First-principles data

Task: estimate the r2SCAN+rVV10 result for SiO₂(001) (P4₁2₁2) with a BaTe(100) (Fm3̄m) overlayer.
Answer: shortest distance across the interface 2.49 Å

Q: What does r2SCAN+rVV10 give for Pm-3m Ti3AlC(110) on R-3c Al2O3(0001)?
A: The shortest distance across the interface is 2.17 Å and the interface dipole potential is 1.13 eV.

Q: What does r2SCAN+rVV10 give for AlP(110) (F4̄3m) with a MoSi₂(001) (I4/mmm) overlayer?
A: The shortest distance across the interface is 2.30 Å and the interface dipole potential is -0.281 eV.

Task: estimate the r2SCAN+rVV10 result for InP(110) (F4̄3m) with a RhSi(110) (P2₁3) overlayer.
Answer: shortest distance across the interface 2.21 Å and interface dipole potential 0.593 eV

Q: What does r2SCAN+rVV10 give for Ba₂MgWO₆(111) (Fm3̄m) with a La(0001) (P6₃/mmc) overlayer?
A: The shortest distance across the interface is 2.38 Å and the interface dipole potential is 2.43 eV.

Q: What does r2SCAN+rVV10 give for SiGe(110) (F4̄3m) with a Ti₂AlN(0001) (P6₃/mmc) overlayer?
A: The shortest distance across the interface is 2.49 Å and the interface dipole potential is 0.0935 eV.

Q: What does r2SCAN+rVV10 give for Ge₂Sb₂Te₅(0001) (P3̄m1) with a LiGa(111) (Fd3̄m) overlayer?
A: The shortest distance across the interface is 2.89 Å and the interface dipole potential is -1.16 eV.

Task: estimate the r2SCAN+rVV10 result for P-6m2 NbN(10-11) on P-3m1 Ag2BaS2(0001).
Answer: shortest distance across the interface 2.67 Å and interface dipole potential 0.328 eV